Relaxed structures from a DFT study of interstitial H near the interface of Al2O3 on 4H-SiC(0001)

They can include metastable forms and reference structures, such as a clean host or a free molecule. Learned potentials proposed many of the starting structures, and made any amorphous part.

A periodic cell (Al50C75H5O81Si75, charge +1), relaxed in r2SCAN:
286
Lattice="11.0974 0 0 -0.4268 11.0892 0 0.2194 0.2714 24.2736" pbc="T T T"
C 8.173 0.8 0.128
C 10.316 3.079 0.217
C 7.306 3.751 0.22
C 4.273 4.439 0.177
C 6.479 6.66 0.228
C 0.44 8.201 0.225
C 8.684 8.916 0.247
C 5.581 9.632 0.181
C 0.054 0.088 0.291
C 5.166 1.516 0.315
C 3.418 7.506 0.272
C 2.582 10.474 0.293
C 2.206 2.335 0.374
C 1.282 5.232 0.375
C 9.451 5.98 0.43
Si 6.478 0.268 0.808
Si 8.596 2.523 0.797
Si 5.599 3.27 0.845
Si 4.731 6.187 0.766
Si 6.887 8.402 0.788
Si 0.45 1.839 0.881
Si 7.721 5.45 0.91
Si 1.7 7.005 0.88
Si 3.917 9.202 0.898
Si 0.867 9.898 0.894
Si 8.995 10.685 0.854
Si 3.483 1.071 0.986
Si 2.628 4.052 1.002
Si 9.907 7.696 0.994
Si 10.695 4.737 1.054
C 6.457 0.293 2.726
C 8.587 2.518 2.729
C 4.723 6.22 2.706
C 6.897 8.435 2.71
C 3.46 1.054 2.828
C 0.478 1.798 2.778
C 5.589 3.264 2.751
C 2.604 4.019 2.848
C 7.719 5.467 2.793
C 1.737 6.959 2.781
C 9.868 7.701 2.845
C 3.878 9.196 2.772
C 0.901 9.919 2.781
C 9.011 10.661 2.753
C 10.704 4.735 2.884
Si 1.742 0.553 3.421
Si 9.855 1.297 3.395
Si 6.878 2.023 3.368
Si 3.9 2.784 3.438
Si 8.982 4.229 3.437
Si 6.005 4.989 3.391
Si 3.034 5.752 3.42
Si 8.146 7.198 3.41
Si 5.173 7.94 3.357
Si 2.173 8.684 3.413
Si 10.284 9.435 3.422
Si 7.303 10.157 3.377
Si 4.33 10.904 3.412
Si 0.897 3.505 3.463
Si 0.046 6.471 3.465
C 1.743 0.546 5.31
C 9.853 1.292 5.298
C 6.866 2.021 5.279
C 3.886 2.769 5.321
C 0.895 3.502 5.34
C 8.99 4.236 5.324
C 6.004 4.986 5.291
C 3.028 5.732 5.314
C 0.038 6.462 5.34
C 8.141 7.2 5.303
C 5.161 7.937 5.27
C 2.171 8.676 5.305
C 10.28 9.429 5.309
C 7.293 10.152 5.279
C 4.31 10.896 5.299
Si 6.443 0.295 5.913
Si 3.453 1.038 5.928
Si 0.464 1.774 5.94
Si 8.563 2.513 5.931
Si 5.596 3.26 5.925
Si 2.605 4.002 5.945
Si 7.711 5.476 5.931
Si 4.735 6.218 5.926
Si 1.745 6.954 5.948
Si 9.848 7.7 5.933
Si 6.862 8.431 5.918
Si 3.881 9.167 5.918
Si 0.892 9.906 5.932
Si 8.994 10.654 5.921
Si 10.702 4.733 5.952
C 6.429 0.287 7.802
C 3.449 1.034 7.813
C 0.465 1.768 7.825
C 8.555 2.511 7.824
C 5.595 3.259 7.816
C 2.601 3.992 7.833
C 10.699 4.729 7.838
C 7.716 5.477 7.819
C 4.731 6.21 7.818
C 1.736 6.938 7.833
C 9.842 7.697 7.814
C 6.853 8.426 7.809
C 3.869 9.162 7.814
C 0.888 9.891 7.819
C 8.988 10.649 7.809
Si 8.124 0.781 8.44
Si 5.16 1.53 8.431
Si 10.267 2.994 8.442
Si 3.443 7.433 8.448
Si 8.556 8.922 8.444
Si 5.574 9.65 8.447
Si 2.59 10.402 8.446
Si 10.705 11.123 8.431
Si 2.177 2.265 8.454
Si 7.292 3.766 8.468
Si 4.312 4.482 8.455
Si 1.314 5.211 8.469
Si 9.418 5.98 8.457
Si 6.437 6.701 8.458
Si 0.449 8.164 8.459
C 8.101 0.774 10.343
C 5.159 1.533 10.307
C 10.254 2.979 10.325
C 9.426 5.995 10.339
C 3.424 7.415 10.341
C 8.541 8.928 10.334
C 5.55 9.637 10.35
C 10.706 11.106 10.314
C 2.183 2.262 10.373
C 7.297 3.782 10.396
C 4.312 4.467 10.358
C 1.309 5.185 10.378
C 6.435 6.695 10.351
C 0.446 8.144 10.365
C 2.58 10.406 10.352
Si 0.455 1.749 10.9
Si 8.541 2.497 10.908
Si 10.668 4.719 10.949
Si 3.837 9.132 10.927
Si 0.878 9.868 10.943
Si 8.979 10.649 10.899
Si 6.386 0.27 10.962
Si 3.473 1.042 10.96
Si 5.599 3.24 10.966
Si 2.61 3.983 10.975
Si 7.748 5.529 11.035
Si 4.732 6.203 10.953
Si 1.725 6.899 10.972
Si 9.817 7.715 10.992
Si 6.829 8.418 10.99
H 0.467 1.691 12.377
H 4.691 6.191 12.448
O 10.549 4.686 12.534
O 9.086 10.733 12.541
O 6.183 0.256 12.599
O 3.639 1.095 12.644
O 8.465 2.444 12.579
O 5.59 3.126 12.639
O 1.807 6.853 12.638
O 6.839 8.315 12.608
O 3.684 9.186 12.575
O 0.828 9.663 12.594
O 2.767 3.988 12.657
O 7.926 5.722 12.675
O 9.653 7.926 12.679
Al 4.215 10.732 13.41
Al 8.03 7.388 13.51
Al 3.964 2.81 13.644
Al 10.188 9.494 13.646
Al 9.61 1.096 13.71
Al 9.371 4.083 13.676
Al 1.96 8.465 13.666
Al 6.906 2.322 13.805
Al 2.587 5.422 13.923
O 10.366 2.641 14.147
O 10.536 11.159 14.376
O 7.979 0.935 14.529
O 7.764 3.749 14.613
O 8.391 9.183 14.61
O 2.688 10.151 14.556
O 5.218 1.894 14.703
O 3.954 4.371 14.75
O 2.884 7.096 14.722
O 2.122 1.796 14.774
O 0.379 8.698 14.764
Al 1.157 11.17 14.841
O 5.224 10.155 14.873
Al 7.023 10.4 14.915
Al 0.754 2.868 15.039
O 1.287 4.604 14.963
O 9.782 5.214 15.063
O 7.733 6.872 15.258
Al 7.989 5.132 15.735
Al 0.156 5.528 15.983
Al 3.887 9.56 15.955
Al 4.926 1.388 16.34
Al 8.136 8.408 16.284
Al 4.475 4.404 16.429
Al 2.853 7.165 16.483
O 11.038 2.417 16.613
Al 0.399 8.65 16.598
O 0.665 10.754 16.57
O 0.993 6.915 16.654
O 7.235 10 16.694
O 6.282 4.402 16.768
O 4.559 7.979 16.8
O 2.349 8.902 16.789
O 3.619 11.074 16.915
O 9.708 8.549 17.102
O 6.443 1.358 17.223
O 4.126 2.784 17.155
O 8.911 5.082 17.324
O 3.276 5.543 17.27
Al 0.316 1 17.596
O 0.366 4.735 17.648
Al 10.106 3.567 17.742
Al 6.908 3.024 17.79
O 7.316 7.509 17.798
Al 2.034 10.485 17.761
O 8.598 2.668 18.13
Al 6.672 10.944 18.112
Al 5.609 7.877 18.207
O 1.968 1.124 18.324
Al 1.9 5.208 18.422
Al 8.679 6.469 18.372
O 9.715 11.214 18.516
Al 3.34 2.181 18.611
O 0.594 9.092 18.56
O 5.536 9.652 18.77
Al 9.92 9.233 18.938
O 10.748 2.54 19.171
O 2.412 3.601 19.222
H 7.657 8.627 19.186
O 2.706 10.022 19.3
Al 9.194 1.445 19.412
O 6.166 3.54 19.401
O 9.791 7.333 19.411
O 4.629 1.21 19.5
O 5.37 6.563 19.541
O 7.387 0.92 19.578
O 8.134 9.378 19.563
O 1.696 6.475 19.683
Al 4.295 10.49 19.712
O 8.144 5.541 19.777
Al 1.768 8.472 19.811
Al 6.47 5.199 19.975
Al 1.054 2.867 20.132
Al 5.959 2.092 20.473
O 3.366 8.187 20.609
O 10.158 9.802 20.844
Al 9.438 6.348 20.926
O 1.558 1.385 21.033
Al 4.405 6.952 21.105
O 9.65 1.225 21.206
O 0.659 4.211 21.173
Al 1.51 5.836 21.427
Al 8.539 9.244 21.423
Al 11.185 0.295 21.483
O 1.331 9.156 21.507
O 4.507 10.352 21.459
O 4.442 2.587 21.611
O 3.423 5.497 21.599
O 11.03 6.883 21.727
O 8.261 7.46 21.681
O 7.224 2.387 21.815
O 6.45 5.205 21.8
O 5.722 7.937 21.876
O 9.249 4.749 22.024
O 7.294 10.41 21.971
Al 3.015 1.462 22.134
Al 3.002 9.356 22.061
Al 8.286 0.995 22.39
Al 7.662 4.005 22.534
Al 5.774 9.655 22.494
Al 3.942 4.09 22.621
Al 6.885 6.837 22.58
Al 0.035 8.513 22.581
Al 10.836 4.224 22.736
O 2.747 10.976 23.042
O 0.385 0.356 23.139
O 3.472 8.017 23.109
O 9.408 9.162 23.095
O 2.603 2.838 23.171
O 1.221 5.277 23.214
H 5.365 1.781 23.495
H 9.715 6.295 23.616

A periodic cell (Al50C75H5O81Si75, net moment 1 μB), relaxed in r2SCAN:
286
Lattice="11.0974 0 0 -0.4268 11.0892 0 0.2194 0.2714 24.2736" pbc="T T T"
C 8.181 0.756 0.122
C 10.318 3.046 0.226
C 7.308 3.701 0.214
C 4.3 4.414 0.205
C 6.508 6.611 0.225
C 0.449 8.173 0.189
C 5.611 9.575 0.223
C 0.058 0.059 0.291
C 5.178 1.465 0.289
C 2.221 2.307 0.325
C 3.448 7.454 0.332
C 8.687 8.872 0.271
C 1.277 5.204 0.382
C 9.463 5.939 0.435
C 2.635 10.31 0.462
Si 6.495 0.228 0.811
Si 8.603 2.479 0.791
Si 5.61 3.217 0.845
Si 4.779 6.136 0.792
Si 6.918 8.35 0.817
Si 3.481 0.986 0.899
Si 0.467 1.809 0.858
Si 7.739 5.4 0.909
Si 1.695 6.973 0.889
Si 0.88 9.854 0.887
Si 9.006 10.645 0.871
Si 2.636 4.012 0.993
Si 9.923 7.659 0.985
Si 3.976 9.137 0.977
Si 10.703 4.699 1.069
C 6.472 0.26 2.729
C 8.602 2.483 2.727
C 4.747 6.19 2.72
C 6.918 8.393 2.733
C 3.473 1.025 2.786
C 0.498 1.768 2.763
C 5.606 3.226 2.75
C 2.619 3.994 2.84
C 7.739 5.429 2.796
C 1.755 6.935 2.786
C 9.892 7.667 2.844
C 3.916 9.148 2.83
C 0.906 9.886 2.788
C 9.019 10.627 2.767
C 10.719 4.703 2.895
Si 1.764 0.525 3.404
Si 9.875 1.266 3.39
Si 6.897 1.989 3.37
Si 3.912 2.746 3.42
Si 9 4.193 3.441
Si 6.027 4.951 3.394
Si 3.053 5.722 3.42
Si 8.173 7.161 3.417
Si 5.209 7.9 3.395
Si 2.19 8.658 3.426
Si 10.297 9.402 3.427
Si 7.318 10.124 3.388
Si 4.344 10.883 3.411
Si 0.915 3.472 3.458
Si 0.065 6.44 3.47
C 1.768 0.523 5.299
C 9.879 1.268 5.294
C 6.891 1.996 5.279
C 3.909 2.743 5.309
C 0.921 3.475 5.334
C 9.014 4.21 5.325
C 6.029 4.96 5.292
C 3.054 5.709 5.312
C 0.067 6.438 5.343
C 8.17 7.174 5.308
C 5.192 7.91 5.294
C 2.196 8.654 5.314
C 10.304 9.403 5.313
C 7.315 10.127 5.287
C 4.332 10.877 5.3
Si 6.466 0.272 5.919
Si 3.476 1.017 5.925
Si 0.49 1.75 5.935
Si 8.589 2.488 5.932
Si 5.62 3.234 5.921
Si 2.63 3.977 5.938
Si 10.729 4.707 5.949
Si 7.737 5.451 5.933
Si 4.762 6.193 5.936
Si 9.876 7.676 5.938
Si 6.892 8.407 5.933
Si 3.909 9.148 5.928
Si 0.917 9.888 5.934
Si 9.02 10.632 5.923
Si 1.775 6.931 5.952
C 6.459 0.271 7.804
C 3.477 1.019 7.808
C 0.494 1.75 7.819
C 8.585 2.492 7.821
C 5.624 3.243 7.809
C 2.631 3.976 7.823
C 10.731 4.709 7.829
C 7.747 5.46 7.814
C 4.763 6.197 7.823
C 1.775 6.924 7.833
C 9.878 7.681 7.813
C 6.887 8.411 7.819
C 3.905 9.15 7.821
C 0.922 9.881 7.817
C 9.02 10.634 7.808
Si 8.155 0.764 8.444
Si 5.19 1.515 8.428
Si 2.205 2.25 8.447
Si 10.298 2.976 8.441
Si 4.341 4.469 8.447
Si 8.593 8.909 8.448
Si 10.737 11.109 8.438
Si 7.324 3.751 8.463
Si 1.344 5.198 8.462
Si 9.453 5.96 8.451
Si 6.473 6.684 8.467
Si 3.481 7.426 8.461
Si 0.489 8.153 8.454
Si 5.611 9.639 8.467
Si 2.625 10.388 8.452
C 8.135 0.76 10.339
C 5.189 1.53 10.299
C 10.286 2.965 10.321
C 4.341 4.466 10.342
C 9.471 5.978 10.321
C 0.499 8.142 10.346
C 8.589 8.918 10.325
C 10.742 11.097 10.32
C 2.211 2.257 10.356
C 7.334 3.774 10.381
C 1.342 5.183 10.366
C 6.479 6.683 10.353
C 3.472 7.423 10.359
C 5.6 9.637 10.376
C 2.625 10.401 10.354
Si 0.489 1.741 10.907
Si 8.571 2.481 10.903
Si 5.631 3.244 10.934
Si 2.637 3.98 10.949
Si 10.704 4.705 10.948
Si 0.922 9.864 10.947
Si 9.014 10.636 10.918
Si 6.421 0.28 10.983
Si 3.501 1.042 10.956
Si 7.801 5.521 11.043
Si 4.777 6.197 10.956
Si 1.766 6.898 10.966
Si 9.874 7.701 10.963
Si 6.889 8.405 11.006
Si 3.891 9.146 10.965
H 0.518 1.699 12.383
H 4.739 6.167 12.449
O 10.596 4.642 12.532
O 6.206 0.356 12.617
O 3.636 1.127 12.63
O 8.457 2.418 12.564
O 5.607 3.167 12.606
O 2.78 3.995 12.629
O 1.851 6.852 12.628
O 9.774 7.879 12.615
O 6.929 8.28 12.604
O 3.766 9.243 12.619
O 0.908 9.676 12.592
O 9.105 10.725 12.552
O 8.023 5.691 12.673
Al 4.277 10.831 13.492
Al 3.994 2.871 13.573
Al 8.139 7.429 13.56
Al 6.912 2.327 13.737
Al 9.359 4.099 13.662
Al 2.054 8.48 13.658
Al 10.217 9.427 13.68
Al 9.587 1.036 13.766
Al 2.574 5.421 13.913
O 10.337 2.618 14.16
O 10.533 11.122 14.41
O 7.976 1.019 14.613
O 5.11 1.899 14.634
O 7.736 3.754 14.566
O 8.744 8.913 14.603
O 2.745 10.156 14.599
O 3.926 4.373 14.734
O 2.921 7.082 14.707
O 0.515 8.719 14.748
O 2.082 1.717 14.86
O 1.272 4.572 14.934
Al 1.152 11.085 14.855
O 9.754 5.232 15.049
Al 0.733 2.823 15.052
O 5.195 10.427 15.117
O 7.631 6.835 15.226
Al 7.889 5.135 15.693
Al 6.686 11.192 15.796
Al 0.144 5.525 15.93
Al 3.868 9.62 16.057
Al 8.212 8.416 16.212
Al 4.705 1.394 16.265
Al 4.423 4.402 16.424
Al 2.901 7.169 16.46
O 11.035 2.392 16.647
O 1.022 6.885 16.628
Al 0.445 8.627 16.562
O 0.66 10.653 16.596
O 6.211 4.375 16.682
O 4.593 8.033 16.771
O 2.359 8.868 16.847
O 6.36 1.379 16.884
O 7.408 10.045 16.911
O 3.496 11.106 17.032
O 9.791 8.531 17.103
O 4.032 2.785 17.175
O 8.792 5.025 17.292
O 3.241 5.55 17.254
Al 0.287 0.906 17.512
Al 6.841 2.957 17.627
O 0.275 4.739 17.578
Al 9.975 3.575 17.662
O 7.405 7.533 17.681
O 8.509 2.547 17.907
Al 1.976 10.414 17.887
Al 5.718 7.805 18.125
Al 1.805 5.237 18.344
O 1.873 1.055 18.384
Al 8.592 6.406 18.355
O 10.137 0.228 18.537
Al 3.232 2.144 18.618
O 0.64 9.045 18.643
Al 7.174 10.326 18.702
Al 9.958 8.974 18.909
O 5.608 9.488 18.938
O 2.275 3.606 19.153
O 5.451 6.386 19.173
Al 9.128 1.509 19.341
O 10.435 2.821 19.253
O 6.181 3.457 19.297
O 9.805 7.187 19.362
O 2.764 9.903 19.373
O 7.365 0.837 19.536
O 4.55 1.161 19.59
H 4.165 7.043 19.644
O 8.329 9.382 19.628
O 1.599 6.428 19.679
O 8.102 5.475 19.774
Al 1.896 8.337 19.79
Al 4.337 10.417 19.788
Al 6.409 5.137 19.906
Al 0.832 3.037 20.044
O 3.648 7.748 20.159
Al 5.919 2.094 20.415
Al 9.375 6.273 20.899
O 1.305 1.621 20.957
O 10.381 9.694 21.069
O 9.57 1.154 21.156
O 0.571 4.296 21.197
Al 1.372 5.889 21.448
Al 8.593 9.208 21.426
Al 11.153 0.37 21.478
O 4.378 2.819 21.482
O 8.224 7.421 21.636
O 1.658 8.724 21.558
O 4.447 10.118 21.554
O 10.913 6.874 21.722
O 7.153 2.315 21.797
O 6.402 5.126 21.769
O 3.273 5.626 21.803
Al 4.07 7.199 21.766
Al 2.874 1.791 21.859
O 9.178 4.704 22.043
O 5.689 7.839 21.973
O 7.275 10.339 21.96
Al 8.259 0.934 22.369
Al 7.604 3.937 22.515
Al 0.023 8.535 22.476
Al 5.796 9.567 22.545
Al 2.861 9.728 22.471
O 2.397 11.339 22.472
Al 3.95 4.178 22.643
Al 6.9 6.739 22.551
Al 10.772 4.232 22.762
O 2.58 2.974 23.148
O 9.352 9.061 23.136
O 11.27 0.307 23.152
O 1.104 5.329 23.25
O 3.47 8.122 23.165
H 5.381 1.736 23.466
H 9.733 6.274 23.622

A periodic cell (Al50C75H5O81Si75, charge -1), relaxed in r2SCAN:
286
Lattice="11.0974 0 0 -0.4268 11.0892 0 0.2194 0.2714 24.2736" pbc="T T T"
C 8.18 0.793 0.133
C 10.343 3.114 0.24
C 7.335 3.745 0.245
C 4.297 4.472 0.185
C 6.467 6.685 0.182
C 0.432 8.214 0.185
C 5.585 9.651 0.216
C 0.03 0.153 0.286
C 5.187 1.546 0.34
C 3.458 7.583 0.323
C 8.672 8.936 0.263
C 2.614 10.535 0.313
C 2.231 2.376 0.375
C 1.3 5.277 0.373
C 9.458 6.001 0.419
Si 6.491 0.28 0.809
Si 8.628 2.522 0.801
Si 4.744 6.222 0.766
Si 1.707 7.054 0.844
Si 6.886 8.428 0.781
Si 0.867 9.937 0.812
Si 0.472 1.876 0.892
Si 5.62 3.294 0.854
Si 7.728 5.472 0.876
Si 9 10.703 0.881
Si 3.501 1.118 1.004
Si 2.647 4.093 0.991
Si 10.711 4.771 1.049
Si 9.916 7.719 0.972
Si 3.931 9.265 0.952
C 6.471 0.324 2.74
C 8.61 2.538 2.736
C 4.738 6.257 2.71
C 6.906 8.457 2.715
C 0.909 9.962 2.74
C 3.477 1.099 2.847
C 0.499 1.837 2.79
C 5.607 3.297 2.762
C 2.62 4.059 2.846
C 7.731 5.499 2.775
C 1.761 7.004 2.763
C 9.883 7.731 2.834
C 3.895 9.249 2.818
C 9.018 10.686 2.776
C 10.722 4.772 2.883
Si 1.757 0.586 3.41
Si 9.876 1.324 3.398
Si 6.897 2.052 3.368
Si 3.914 2.825 3.44
Si 8.998 4.26 3.42
Si 6.021 5.025 3.384
Si 3.049 5.792 3.409
Si 0.067 6.509 3.448
Si 8.162 7.227 3.398
Si 5.186 7.979 3.364
Si 2.184 8.73 3.4
Si 10.303 9.465 3.406
Si 7.313 10.182 3.381
Si 4.348 10.949 3.429
Si 0.915 3.542 3.459
C 1.759 0.576 5.305
C 9.872 1.322 5.3
C 6.884 2.054 5.28
C 3.902 2.806 5.324
C 0.913 3.534 5.338
C 9.006 4.268 5.313
C 6.021 5.022 5.287
C 3.044 5.769 5.308
C 0.06 6.496 5.33
C 8.159 7.231 5.296
C 5.177 7.972 5.276
C 2.184 8.714 5.302
C 10.302 9.459 5.3
C 7.309 10.182 5.285
C 4.328 10.937 5.314
Si 6.462 0.328 5.915
Si 3.468 1.073 5.926
Si 0.481 1.804 5.934
Si 8.582 2.545 5.923
Si 5.614 3.295 5.918
Si 2.62 4.039 5.937
Si 10.719 4.765 5.938
Si 7.729 5.508 5.92
Si 4.751 6.254 5.921
Si 1.764 6.99 5.94
Si 9.867 7.731 5.921
Si 6.879 8.461 5.916
Si 3.897 9.204 5.919
Si 0.908 9.941 5.929
Si 9.014 10.683 5.915
C 6.45 0.32 7.799
C 3.464 1.065 7.809
C 0.482 1.796 7.82
C 8.575 2.54 7.814
C 5.613 3.292 7.807
C 2.616 4.025 7.824
C 10.716 4.757 7.822
C 7.735 5.508 7.805
C 4.747 6.246 7.812
C 1.759 6.972 7.827
C 9.863 7.725 7.801
C 6.872 8.456 7.805
C 3.89 9.198 7.817
C 0.908 9.927 7.814
C 9.01 10.678 7.804
Si 8.145 0.809 8.434
Si 5.177 1.56 8.419
Si 2.192 2.295 8.443
Si 10.286 3.022 8.435
Si 4.328 4.519 8.438
Si 9.438 6.005 8.444
Si 0.47 8.201 8.445
Si 8.576 8.949 8.437
Si 10.724 11.152 8.438
Si 7.315 3.797 8.453
Si 1.326 5.244 8.456
Si 6.457 6.73 8.453
Si 3.465 7.472 8.453
Si 5.601 9.685 8.453
Si 2.608 10.432 8.451
C 8.124 0.797 10.329
C 5.173 1.566 10.291
C 10.271 2.999 10.316
C 4.324 4.506 10.333
C 9.448 6.01 10.319
C 6.456 6.72 10.336
C 0.469 8.181 10.334
C 8.567 8.948 10.315
C 10.725 11.13 10.327
C 2.196 2.292 10.352
C 7.321 3.809 10.369
C 1.317 5.216 10.361
C 3.45 7.463 10.352
C 5.592 9.678 10.357
C 2.603 10.436 10.358
Si 3.484 1.076 10.949
Si 0.473 1.776 10.907
Si 8.557 2.514 10.897
Si 5.619 3.282 10.913
Si 2.619 4.015 10.933
Si 4.755 6.238 10.949
Si 1.735 6.939 10.945
Si 8.993 10.662 10.906
Si 6.411 0.319 10.966
Si 10.677 4.735 10.954
Si 7.771 5.554 11.032
Si 9.847 7.73 10.959
Si 6.867 8.436 10.999
Si 3.886 9.187 10.95
Si 0.9 9.889 10.964
H 0.508 1.732 12.382
H 4.723 6.206 12.439
O 10.54 4.642 12.537
O 9.052 10.712 12.543
O 6.202 0.406 12.607
O 3.632 1.157 12.633
O 8.439 2.433 12.558
O 5.607 3.194 12.582
O 2.767 3.998 12.613
O 1.759 6.881 12.595
O 9.721 7.878 12.611
O 6.893 8.294 12.599
O 3.822 9.294 12.59
O 0.869 9.671 12.609
O 7.949 5.714 12.662
Al 4.259 10.842 13.445
Al 4.037 2.889 13.536
Al 8.061 7.384 13.566
Al 6.881 2.299 13.73
Al 9.341 4.029 13.677
Al 1.908 8.404 13.689
Al 10.102 9.38 13.705
Al 9.547 0.994 13.769
Al 2.516 5.325 13.938
O 10.316 2.557 14.156
O 10.425 11.047 14.446
O 7.944 0.981 14.599
O 5.134 1.94 14.633
O 7.709 3.715 14.568
O 8.647 8.839 14.621
O 2.651 10.029 14.584
O 3.913 4.325 14.713
O 2.807 6.984 14.668
O 0.405 8.686 14.778
O 1.989 1.557 14.907
O 1.231 4.451 14.941
Al 1.044 10.942 14.885
Al 0.688 2.7 15.097
O 9.714 5.156 15.067
O 5.083 10.524 15.118
O 7.583 6.754 15.264
Al 7.892 5.055 15.742
Al 6.674 11.125 15.77
Al 0.103 5.411 15.951
Al 3.761 9.574 15.993
Al 4.725 1.268 16.221
Al 8.101 8.304 16.233
Al 4.433 4.264 16.398
Al 2.855 7.07 16.416
O 4.554 8.013 16.492
O 0.962 6.799 16.566
Al 0.312 8.501 16.625
O 0.551 10.524 16.627
O 10.95 2.273 16.666
O 6.208 4.252 16.734
O 7.365 9.932 16.843
O 6.379 1.287 16.898
O 2.315 8.756 16.885
O 3.407 11.036 17.02
O 4.004 2.654 17.12
O 3.244 5.423 17.175
O 9.644 8.348 17.168
O 8.78 4.968 17.351
Al 0.195 0.798 17.552
O 0.302 4.596 17.561
Al 6.859 2.844 17.69
Al 10.009 3.475 17.776
O 7.059 7.334 17.793
Al 1.88 10.303 17.887
Al 5.385 7.944 18.047
O 8.532 2.502 18.072
Al 1.869 4.981 18.305
O 1.799 0.919 18.405
Al 8.416 6.339 18.418
O 9.568 11.162 18.489
Al 3.222 1.974 18.568
O 0.595 8.849 18.6
Al 7.174 10.293 18.639
O 5.524 9.624 18.702
O 2.326 3.421 19.143
O 4.016 7.478 19.132
Al 9.899 8.837 19.052
O 10.591 2.606 19.315
O 6.183 3.268 19.346
O 9.712 7.046 19.387
Al 2.119 8.033 19.394
O 2.71 9.77 19.354
O 4.54 1.102 19.525
Al 9.176 1.374 19.45
O 1.67 6.237 19.507
O 7.361 0.749 19.584
O 8.13 9.188 19.572
Al 4.276 10.414 19.631
H 5.259 5.795 19.721
O 8.023 5.382 19.853
Al 6.432 4.829 20.113
Al 0.985 2.83 20.191
Al 5.986 1.895 20.462
Al 4.158 6.912 20.834
O 10.138 9.448 20.892
Al 9.386 6.215 20.955
O 1.585 1.383 21.077
O 9.66 0.88 21.159
O 0.723 4.231 21.196
O 2.532 7.795 21.184
Al 1.54 5.965 21.386
Al 8.409 9.114 21.383
O 4.351 10.062 21.351
O 3.426 5.419 21.548
O 4.514 2.553 21.619
Al -0.18 11.12 21.566
O 10.995 6.883 21.681
O 8.198 7.323 21.731
O 5.559 7.678 21.679
O 7.298 2.237 21.799
O 6.446 4.947 21.913
O 9.289 4.646 22.042
O 1.087 9.822 21.956
O 7.113 10.221 21.983
Al 3.052 1.519 22.13
Al 2.774 9.425 22.119
Al 8.319 0.78 22.382
Al 6.753 6.683 22.509
Al -0.088 8.537 22.476
Al 5.526 9.408 22.543
Al 7.736 3.842 22.576
Al 4.028 4.103 22.597
Al 10.918 4.224 22.74
O 9.327 9.185 23.107
O 2.937 11.121 23.097
O 11.167 0.676 23.17
O 2.652 2.892 23.177
O 1.233 5.348 23.218
O 3.769 8.457 23.246
H 5.374 1.804 23.521
H 9.735 6.312 23.605
